compound; symmetry; functional; MLIP-predicted lowest ω_opt(Γ) (< 0 if imaginary) [1/cm]; highest Γ-point phonon frequency without LO-TO splitting (machine-learning potential) [1/cm]; MLIP-predicted frequency of the softest cell-doubling mode (negative for an unstable mode) [1/cm]; wavenumber of the largest imaginary mode from a machine-learned force field (written as negative, 0 if absent) [1/cm]; upper limit of the phonon spectrum predicted by an ML potential [1/cm]
Zr2Ti2Nb5Pb; P4/mmm; a learned potential, harmonic, on a structure that the potential relaxed and DFT didn't; 41; 243; -49; -54; 243